Sc2CoSb (P21/m, No. 11)
functional: r2SCAN
distance between the nearest cobalt and antimony atoms: 2.71 angstrom
distance between the nearest scandium and cobalt atoms: 2.71 angstrom

SrIn4Se7 (Pmn21, No. 31)
functional: r2SCAN+rVV10
distance between the nearest indium and selenium atoms: 2.55 angstrom
distance between the nearest strontium and selenium atoms: 3.14 angstrom